chalcopyrite-type ZnSnP$_{2}$ | B3LYP | theoretical E$_{gap}$ 1.9 eV; vs observed: band gap = 1.66 eV
hexagonal Hf$_{6}$AlGaP (space group No. 174) | HSEsol | theoretical E$_{gap}$ 0.0 eV
tetragonal Hf$_{5}$Ru$_{3}$ (space group No. 123) | PBEsol | theoretical E$_{gap}$ 0.0 eV
rhombohedral Sc$_{3}$CrHf$_{3}$N$_{8}$ (space group No. 166) | r²SCAN | theoretical E$_{gap}$ 0.0 eV
tetragonal Tl$_{2}$Sc$_{2}$Bi$_{2}$S (space group No. 139) | HSE06 | theoretical E$_{gap}$ 0.0 eV
α-Zn$_{2}$V$_{2}$O$_{7}$ (space group No. 15) | HSE06 | theoretical E$_{gap}$ 4.0 eV
trigonal In$_{2}$ZrCl$_{6}$ (space group No. 162), under 1.5 GPa | rev-vdW-DF2 | theoretical E$_{gap}$ 1.9 eV
orthorhombic CuAuSn$_{8}$ (space group No. 21), (010) plane strained biaxially by +1.6%, remaining dimensions unchanged | PBEsol | theoretical E$_{gap}$ 0.0 eV
orthorhombic Y$_{2}$OsNiGe$_{4}$ (space group No. 38) | r²SCAN | theoretical E$_{gap}$ 0.0 eV
hexagonal YAgPb (space group No. 194) | HSE12s+SOC | theoretical E$_{gap}$ 0.0 eV
monoclinic Cs$_{2}$Hg$_{2}$Br$_{2}$I$_{3}$Cl (space group No. 6) | GW (G0W0@HSE06) | theoretical E$_{gap}$ 4.3 eV
MgZnSSe (space group Pm), +1.6% biaxial strain in the (001) plane, other dimensions held | HSE06 | theoretical E$_{gap}$ 3.0 eV
orthorhombic InCo$_{2}$AsP (space group No. 42), at the lattice parameters of MgCo$_{2}$AsP | HISS | theoretical E$_{gap}$ 0.0 eV
cubic Sr$_{2}$VPtO$_{6}$ (space group No. 225) | PBEsol | theoretical E$_{gap}$ 0.0 eV
La5PSb4 (space group I4/mmm), +2.4% biaxial strain in the (001) plane | PBEsol | theoretical E$_{gap}$ 0.0 eV
tetragonal Na$_{2}$SnBrI$_{3}$ (space group No. 107), under 3 GPa | HSE06 | theoretical E$_{gap}$ 0.7 eV
cubic RbKMnF$_{6}$ (space group No. 216), noncollinear tetrahedral spin configuration | Hartree-Fock | theoretical E$_{gap}$ 15.6 eV
orthorhombic CH$_{4}$N$_{2}$S (space group No. 26) | HSE06+D3 | theoretical E$_{gap}$ 4.6 eV
monoclinic BeAs$_{2}$ (space group No. 15), under 4 GPa | TM | theoretical E$_{gap}$ 0.4 eV
CuAuInAlTe4 (space group I-4), +0.8% biaxial strain in the (110) plane | HISS | theoretical E$_{gap}$ 1.1 eV
Sc4SiSe3 (space group Cmmm) | HSE06 | theoretical E$_{gap}$ 0.0 eV
orthorhombic Sn$_{3}$Se$_{4}$ (space group No. 55) | HSE06 | theoretical E$_{gap}$ 0.0 eV
scheelite-type PbWO4 (space group I41/a), +0.5% uniaxial strain along [001] | v2-sregTM | theoretical E$_{gap}$ 3.5 eV; vs observed: unstrained PbWO4 (scheelite, I41/a): band gap = 3.9 eV
hexagonal InN (space group No. 194) | PBEsol+D3(BJ) | theoretical E$_{gap}$ 0.0 eV; vs observed: InN (P63mc): band gap = 0.7 eV (approximate)